Computed values

freestanding (100)-oriented nonpolar Pbcn ZrO2 thin film with a thickness of 6 cation layers, indexing cell 5.0 × 5.6 × 5.2 Å, biaxial strain: +1.5%, adsorbates: none by r²SCAN+rVV10 (remark: not checked against measurements; the Pbcn crystal isn't quite a minimum; the k-mesh can miss a band edge) → EA (bulk band edge, mean of both faces) 2.79 eV
HexSH adsorbed on bare monoclinic WO3(001), undissociated, 0.92 molecules/nm² by HSE06-D3//r²SCAN+rVV10 (remark: not checked against measurements) → adsorbate binding energy Eb (more negative = stronger binding) -1.50 eV
CuAu-ordered GaAlAs2 in P-4m2, Ag on Ga's site, an ordered alloy, in the growth that favours it most, with chemical potentials relative to the elements of 0 eV for Ag and -0.9 eV for Ga by r²SCAN with HSE06 band edges (remark: not checked against measurements) → formation energy (charge 0, Fermi level at VBM) 2.05 eV, formation energy (charge -1, Fermi level at VBM) 2.38 eV, formation energy (charge -2, Fermi level at VBM) 3.27 eV, midgap formation energy 1.43 eV
PFO(a) → PO(a) + F(a) on the Ir(111) facet by harmonic transition-state theory on optB88-vdW//rev-vdW-DF2 (remark: the same calculation in rev-vdW-DF2 missed its lab check on barriers) → 200 °C forward rate constant, log10(k/s⁻¹) 3.5, 300 °C forward rate constant, log10(k/s⁻¹) 5.2, 400 °C forward rate constant, log10(k/s⁻¹) 6.5, lg(k_rev/s⁻¹) at 300 °C, site-normalised, unit coverages 9.5
HCHO on unpassivated CoSi2(111), Si-Co-Si trilayer-terminated, undissociated, 0.91 molecules/nm² by RPBE → length of the shortest adsorbate-to-surface O-Si bond 1.78 Å
[Co(C2H3O2)(H2O)5]⁺(aq), octahedral, quartet, ligand bound by 1 carboxyl O; ligand, in any protonation state: acetate by B3LYP-D4/C-PCM with no outer waters → O–H bond length for the most positively charged H 0.971 Å, vibrational ZPE 453.3 kJ/mol, coordination number of Co 6
the reaction Ti(CH3CH(CH3)O)4* → Ti(CH3CH(CH3)O)3(CH3C(CH3)O)* + H* on Si-terminated C49-TiSi2(021) (axes a < c < b) by rev-vdW-DF2 (remark: this method missed its lab check) → forward barrier Ea,fwd, referenced to the adsorbed reactant 1.23 eV, apparent activation energy relative to the gas-phase reactant -0.61 eV
AlSb in F-43m, Tl_Al at the (111) intrinsic stacking fault, net charge 0, measured from its energy on the bulk site by PBEsol on rescaled r²SCAN geometries (VASP) (remark: not checked against measurements) → relative energy of the site with local hexagonal stacking 0.5 Å from the fault midplane on the cation-face side -0.010 eV, relative energy of the site in a hexagonally stacked layer 3.1 Å from the fault centre towards the anion-terminated face -0.015 eV
Al_Ta in Al3Ta(110) (Al termination, depth 4.0 Å) by rev-vdW-DF2 → Δz of Al from the topmost clean-surface atoms (positive outward) -3.27 Å, Al offset from the lattice site 0.70 Å, shortest distance from the Al atom to another Al atom 2.70 Å, q_Bader(Al) -0.12 e, maximum relaxation distance of any host atom 0.52 Å
Σ5 (310)[001] symmetric tilt GB in CsCl-type RuAl with Si on Ru sites, solute concentration per unit boundary area: 3.55 nm⁻² by LAK + Landauer transport (remark: the same calculation in r2SCAN missed its lab check on pure metals' clean boundaries; may not be converged) → solute contribution to the specific grain boundary resistance -0.070 fΩ m², RA product 2.50 fΩ m², average reflection probability R 76.5 %, Landauer conductance divided by cross-sectional area 0.3063 ×10¹⁵ S/m²
OsSi2 in C2/m, r2SCAN structure, axes b < c < a by DFT-PBEsol (remark: it has a gap, or nearly one, in some functional, so may be no metal) → resistivity × mean free path (constant MFP, based on direction-averaged conductivity) 68.1 ×10⁻¹⁶ Ω m²
zincblende SiC, O interstitial defect (O(i)), charge-neutral by r²SCAN + T-matrix and Boltzmann transport (remark: this method missed its lab check; rough, as an atom is too loosely held to be harmonic) → κL at 300 K with 1 × 10¹⁷ defects/cm³ 504 W m⁻¹ K⁻¹, lattice thermal conductivity κL (300 K, 1e18 defects/cm³) 497 W m⁻¹ K⁻¹, κph (T = 300 K, n_def = 1 × 10¹⁹ cm⁻³) 439 W m⁻¹ K⁻¹, phononic thermal conductivity at 300 K with 1 × 10²⁰ defects per cubic centimeter 260 W m⁻¹ K⁻¹, κL at 300 K with 1 × 10²¹ defects/cm³ 88.6 W m⁻¹ K⁻¹
O-vacancy defect near the interface of an amorphous HfO2 film on amorphous InGaZn4O7, 0.1 Å into the amorphous InGaZn4O7 from interface 2, total charge +2, reaction: H in the O vacancy + H on a nearby anion → the vacancy + H2 by r²SCAN + transition-state theory with a kT/h prefactor (remark: one path at one site in one model; not checked against measurements) → log10 of the forward rate constant (s⁻¹) from the ZPE-corrected barrier at 125 °C 2.4, log10 of the forward rate constant (s⁻¹) from the ZPE-corrected barrier at 400 °C 6.9
gaseous Nb(SH), name: (sulfanyl)niobium by PBE0-D3(BJ)//ωB97X-D3(BJ) (remark: the triplet is spin-contaminated, so the true gap may differ much) → spin-state splitting E_triplet − E_quintet (no ZPE) 0.65 eV
gas-phase dissociation CF3CF=CHF⁻ → CHF=CF + CF3⁻, parent molecule: (Z)-1,2,3,3,3-pentafluoropropene by ωB97M-V//ωB97X-D3(BJ) (remark: not checked against measurements; the ion is twisted about the double bond; the ion is at best metastable) → 0 K dissociation energy 2.90 eV
Ru in P63/mmc by PBEsol + non-self-consistent spin-orbit coupling on rescaled r²SCAN geometries → bulk N(EF) 0.780 states/(eV atom)
Li2MgIn in Fm-3m by hybrid DFT (HSE06) (remark: not checked against measurements) → Sharvin conductance per unit area through the (001) plane 0.621 ×10¹⁵ S/m², Sharvin conductance per unit area through the (110) plane 0.644 ×10¹⁵ S/m², Sharvin conductance per unit area through the (111) plane 0.668 ×10¹⁵ S/m², average Sharvin conductance per unit area over all plane orientations 0.647 ×10¹⁵ S/m²
the gas-phase ligand exchange Mo(CH2CHCH2)Cp(CO)2 + Zn(C2H5)2 → Mo(C2H5)Cp(CO)2 + Zn(CH2CHCH2)(C2H5) by transition-state theory with Eckart tunneling on PW6B95-D3(BJ)//ωB97X-D3(BJ) (remark: not checked against measurements) → log₁₀ of the rate coefficient in cm³ molecule⁻¹ s⁻¹ at 100 °C in the high-pressure limit -32.2, log₁₀ of the rate coefficient in cm³ molecule⁻¹ s⁻¹ at 200 °C in the high-pressure limit -28.9, log₁₀ of the rate coefficient in cm³ molecule⁻¹ s⁻¹ at 300 °C in the high-pressure limit -26.7, log₁₀ of the rate coefficient in cm³ molecule⁻¹ s⁻¹ at 400 °C in the high-pressure limit -25.1
the gas-phase dissociation SiOFBr → SiOF + Br by CCSD(T)//ωB97X-D3(BJ) (remark: not checked against measurements) → BDE(0 K) 3.66 eV
wurtzite GaN doped with 16.7% La on the cation sites, (0001) epitaxial film, biaxial strain of +1%, alloy modelled by one Ga40La8N48 SQS, spatially uniform P reversal passing through hexagonal BN-like layers by DFT-PBEsol (remark: the same calculation in r2SCAN+rVV10 missed its lab check; real films switch at far lower fields) → intrinsic coercive field from max. dE/dP along the path, forward switching 34.3 MV/cm, intrinsic coercive field from max. dE/dP along the path, backward switching 35.2 MV/cm
amorphous oxide with a metal composition of In:Ga:Zn = 10:1:1, In atom (bonded to 5 O at 2.09 to 2.26 Å), non-defective cell, melt-quench realization 2 by DFT (r2SCAN) (remark: such values missed their lab check, which had only other elements; a learned potential made the glass) → quadrupole coupling constant C_Q of ¹¹⁵In 334 MHz, asymmetry parameter of the nuclear quadrupole interaction 0.82
amorphous HfO2 film surface with an areal OH density of 6.7/nm², reaction C6H6N* + H2 → aniline + H* at a full inhibitor layer of aniline (bound by aniline + OH* → C6H6N* + H2O; 4.2 per nm²), A = 1.19 nm², P = 10 Pa by transition-state theory on HSE06-D3(BJ)//r²SCAN+rVV10 (remark: r2SCAN+rVV10 missed its lab check on layers' densities and losses; one patch of a glass that a learned potential made) → log10 of the desorption rate constant of the gaseous product in s⁻¹ at 250 °C 12.3
tetragonal (P42/nmc) ZrO2 with Ni on 6.25% of the cation sites and compensating vacancies on 3.12% of the O sites, stress-free, one quasi-random Zr30Ni2O62 cell by HSE06 on r²SCAN+rVV10 geometries (remark: not checked against measurements) → highest occupied electronic level measured from that of the polar Pca2_1 structure, with energies lined up at the anions -0.10 eV, ΔE_CBM vs polar Pca21 phase (anion alignment) 0.39 eV
Si32P4O74 supercell representing PSG with Si/P = 8, reaction P=O + H2O → P(OH)-OH of one molecule with one P=O bond, at one 1.46 Å bond picked as typical, with the attacked P bonded to 4 O, and the double bond's O to 1 P by r²SCAN+rVV10 (remark: the glass is a bond-switching model) → ΔE_ZPE (free gas + empty glass → pre-reactive complex) 0.10 eV, ZPE(TS) − ZPE(free gas) − ZPE(empty glass) 0.00 eV, ΔZPE of reaction (vs. free molecule + bare glass) 0.14 eV